Calculated properties

When substitutional Ge on the Si site (GeSi) (next to 3 Co, 6 Si and 1 Ti) in titanium cobalt nickel silicide TiCoNiSi6 (space group No. 156) (1 out of 24) is calculated with DFT-r2SCAN, the electronic DOS in a window of about ±0.4 eV centered on the Fermi energy is 0.248 states/eV per atom.
We ran DFT-PBE on Mo substituting for Os in orthorhombic OsB2 (space group Pmmn) (1 in 8) and found that its electronic DOS in a window of about ±0.4 eV centered on the Fermi energy is 0.197 states/eV per atom.
When Li2CuO2 (space group C2/m) is calculated with DFT-PBEsol (remark: doubtful), the electronic DOS in a window of about ±0.4 eV centered on the Fermi energy is 0.442 states/eV per atom.
We ran DFT-PBE on substitutional Cl on the S site (ClS) (site 2 of 3) in WNbS3Te (space group No. 156) (1 out of 12) (remark: doubtful) and found that its electronic DOS in a window of about ±0.4 eV centered on the Fermi energy is 0.626 states/eV per atom.
When a neutral Ti antisite on the Zr site (TiZr) (next to 6 Pt, 5 Si, 2 Ti and 2 Zr) in zirconium titanium platinum silicide Zr3TiPt4Si4 (space group No. 6) (simulation box of 24 atoms) is calculated with DFT-PBEsol, the electronic DOS in a window of about ±0.4 eV centered on the Fermi energy is 0.362 states/eV per atom.
We ran DFT-PBE on substitutional Ag on the Ir site (AgIr) in intermetallic Al2Ir (space group No. 123) (1 out of 8) and found that its electronic DOS in a window of about ±0.4 eV centered on the Fermi energy is 0.369 states/eV per atom.
When the hafnium titanium silicide HfTiSi4 (space group No. 38) is calculated with rev-vdW-DF2, the electronic DOS in a window of about ±0.4 eV centered on the Fermi energy is 0.266 states/eV per atom.
We ran DFT-PBEsol on Zr substituting for Hf in HfCrFe2 (space group P4/mmm) (12.5% Zr) and found that its electronic DOS in a window of about ±0.4 eV centered on the Fermi energy is 1.226 states/eV per atom.
When CrMo3FeCoB4 (space group No. 6) is calculated with DFT-PBEsol, the electronic DOS in a window of about ±0.4 eV centered on the Fermi energy is 0.738 states/eV per atom, the near-EF spin polarization is -7.56 % and the largest local spin magnetic moment μ_spin is 1.725 μ_B.
When YTiSi (space group P4/nmm) is calculated with revPBE, the electronic DOS in a window of about ±0.4 eV centered on the Fermi energy is 1.058 states/eV per atom.
We ran DFT (LDA) on the titanium niobium nitride Ti2NbN3 (space group No. 71) and found that its electronic DOS in a window of about ±0.4 eV centered on the Fermi energy is 0.444 states/eV per atom.
We ran DFT-PBEsol on C14 ZrMn2 and found that its electronic DOS in a window of about ±0.4 eV centered on the Fermi energy is 1.293 states/eV per atom, its near-EF spin polarization is 11.91 % and its largest local spin magnetic moment μ_spin is 0.825 μ_B.
We ran RPBE on substitutional Pt on the Mn site (Pt_Mn) in manganese vanadium oxide MnVO4 (space group No. 65) (1 out of 4) and found that its electronic DOS in a window of about ±0.4 eV centered on the Fermi energy is 0.370 states/eV per atom, its near-EF spin polarization is 6.53 % and its largest local spin magnetic moment μ_spin is 2.669 μ_B.
We ran r2SCAN+D3(BJ) on 6R-CaSi2 (space group R-3m) and found that its electronic DOS in a window of about ±0.4 eV centered on the Fermi energy is 0.147 states/eV per atom.
We ran DFT-PBE on body-centered cubic nickel (remark: doubtful) and found that its electronic DOS in a window of about ±0.4 eV centered on the Fermi energy is 1.679 states/eV per atom and its near-EF spin polarization is -53.54 %.
We ran DFT-PBEsol on intermetallic TaNbAl6 (space group No. 12) and found that its electronic DOS in a window of about ±0.4 eV centered on the Fermi energy is 0.165 states/eV per atom.